Calculated properties

crystal	symmetry	functional	remark	bulk over shear modulus	longitudinal sound speed [km/s]	transverse sound speed [km/s]	mean sound speed [km/s]	Debye temperature [K]	minimum lattice thermal conductivity [W/(m K)]
ScZrIn2	P4/mmm	r²SCAN	metallic, and in good metals electrons carry most of the heat	1.71	4.69	2.68	2.98	316	0.71
V4Mo3Ir	P4/mmm	r²SCAN	metallic, and in good metals electrons carry most of the heat	2.39	6.28	3.26	3.65	449	1.2
barium metatantalate	C2/m	r²SCAN	-	2.07	4.71	2.55	2.85	339	0.87
C4H4CuIN2S	P-1	r2SCAN+rVV10	-	2.17	3.11	1.66	1.86	234	0.64
Na5GaGe2	P21/m	r²SCAN	-	1.74	3.83	2.19	2.43	243	0.52
TaTe2	R3m	r2SCAN+rVV10	-	1.43	2.82	1.70	1.88	185	0.38
La2Ni4GaGe3	P-4m2	r²SCAN	metallic, and in good metals electrons carry most of the heat	2.76	4.77	2.36	2.65	306	0.80
BaAl4As2O12	I4/m	r²SCAN	-	2.19	7.63	4.06	4.54	620	1.8
TiTa2Ir	Ama2	r²SCAN	metallic, and in good metals electrons carry most of the heat	2.14	5.00	2.68	3.00	351	0.89
ZrRh6Zn5	Cmmm	r²SCAN	metallic, and in good metals electrons carry most of the heat	2.47	5.37	2.76	3.09	382	1.0
MgSn2As2	R-3m	r2SCAN+rVV10	metallic, and in good metals electrons carry most of the heat	1.68	4.15	2.39	2.65	275	0.60
Sc11Nb3O24	P1	r²SCAN	-	2.24	8.08	4.27	4.78	632	1.8
Nb5VRu6	Immm	r²SCAN	metallic, and in good metals electrons carry most of the heat	2.85	6.02	2.94	3.31	396	1.1
Y6CSe3S2	C2/m	r²SCAN	metallic, and in good metals electrons carry most of the heat	1.54	5.60	3.30	3.66	390	0.87
Y5Sn3Se	P63/mcm	r²SCAN	metallic, and in good metals electrons carry most of the heat	1.42	4.75	2.87	3.17	315	0.65
CuMg2GaSe4	I-42m	r²SCAN	-	2.60	4.50	2.27	2.54	262	0.60
PtSbAs	P213	r²SCAN	-	1.61	4.78	2.78	3.09	336	0.77
iron digermanide	Fm-3m	r²SCAN	metallic, and in good metals electrons carry most of the heat	3.15	4.11	1.94	2.19	258	0.70
Ca5CrN5	C2/m	r²SCAN	-	1.77	6.21	3.53	3.92	445	1.1
SrPd2Pt3	P6/mmm	r²SCAN	metallic, and in good metals electrons carry most of the heat	2.24	4.36	2.31	2.58	290	0.71
VWMoCr	F-43m	r²SCAN	metallic, and in good metals electrons carry most of the heat	1.82	5.37	3.02	3.36	413	1.1
V8Au	I4/mmm	r²SCAN	metallic, and in good metals electrons carry most of the heat	3.03	5.91	2.83	3.18	396	1.1
C9H12Cl2N4	P-1	r2SCAN+rVV10	-	3.10	3.66	1.74	1.96	272	0.87
double perovskite Ba2YbRuO6	-	r²SCAN	-	1.72	5.98	3.42	3.80	467	1.2